Computed values

| crystal | system | method | remark | result |
|---|---|---|---|---|
| 4-monolayer-thick WS<sub>2</sub> film stacked AbA/BcB/CbC/BcB from bottom to top | site order: bottom to top, uppercase = anion | optB86b-vdW | not checked against measurements; this method probably binds layers somewhat too strongly | interlayer binding energy per interface 25.26 meV/Å^2 |
| 5-layer MoSe<sub>2</sub> (AbA/CaC/BcB/CaC/AbA stacking) | site order: bottom to top, uppercase = anion | r2SCAN+rVV10 | not checked against measurements | interlayer binding energy per interface 21.73 meV/Å^2 |
| a 5-layer stack of WSe2 in AbA CaC AcA CbC BcB stacking | sites lettered from the bottom, anions in capitals | optB86b-vdW | not checked against measurements; sensitive to the choice of valence shells | interlayer binding energy per interface 25.13 meV/Å^2 |
| bilayer of MoSiGeN4 (N-Ge-N-Mo-N-Si-N from the bottom) on WSi2N4 sliding from AbBcBbA BaAcAaB to AbBcBbA CbBaBbC stacking | site letters run upward, cations lowercase and anions uppercase, layers constrained to equal in-plane lattice constants | rev-vdW-DF2 | not checked against measurements; this method probably binds layers somewhat too strongly | interlayer binding energy (in AbBcBbA BaAcAaB stacking) 24.37 meV/Å²; sliding barrier (out of AbBcBbA BaAcAaB stacking) 35.91 meV per unit cell; sliding barrier per area (out of AbBcBbA BaAcAaB stacking) 4.828 meV/Å²; sliding barrier (out of AbBcBbA CbBaBbC stacking) 0.93 meV per unit cell |